DFT results

Mo₂O₁₁Se₂Sr (P1̄)
functional: evGW0
calculated band gap: 4.94 eV

Ba₂O₆PbZr (Fm3̄m)
functional: r²SCAN
calculated band gap: 2.76 eV

rocksalt zinc oxide (Fm3̄m)
functional: HSE06
calculated band gap: 2.73 eV
observed: ZnO (wurtzite, P63mc): band gap = 3.4 eV (300 K)

AlGeSiTh (P3̄m1)
functional: r²SCAN
calculated band gap: 0.00 eV

aluminum antimonate (P4̄2₁m)
functional: HSE06
calculated band gap: 3.66 eV

CaMgO₆Sn₂ (R3)
functional: r2SCAN+rVV10
calculated band gap: 3.05 eV

ReSeTe (P1̄)
functional: HSE06
calculated band gap: 1.21 eV

BeIr₃Pa (Pm3̄m)
functional: HSE06
calculated band gap: 0.00 eV